Calculated properties

Crystal	Space group	Theory	Volume [Å³ per atom]
Ga3AlN2P2	Cmm2, orthorhombic	PBEsol+D3(BJ)	15.1